Q: What does HSE06 hybrid DFT give for PtCu3 in Pm-3m (+3% uniaxial strain along [110]) (remark: without LO-TO splitting)?
A: The highest zone-center phonon is 223 cm-1.

Task: estimate the GGA-PBEsol result for orthorhombic Hg3STe2 in Imm2 (remark: without LO-TO splitting).
Answer: highest zone-center phonon 244 cm-1